First-principles data

Compound, Symmetry, Functional, Remark, Reciprocal of the direction-averaged inverse hole effective mass [m₀]
bismuth niobate, P-1, DFT-PBEsol, doubtful, 1.269